{"compound": "bare NiSi (010) substrate (Pnma axes, b < a, c)", "system": "surface Ni atom (bonded to H and 5 Si, and to Al of the adsorbate; 0.2 Å above the adsorbate-free surface's top heavy atom) beside intact adsorbed AlH3(NMe3), coverage = 0.89/nm2", "method": "PBEsol ΔSCF on r2SCAN+rVV10 geometries", "remark": "its lab check passed, but had no case like this; the thin slab distorts; the surface is metastable, as it has a lower form; at best metastable, as a reacted form is lower", "core-level Ni 2p3/2 binding-energy shift (relative to the substrate's own line) [eV]": -0.49}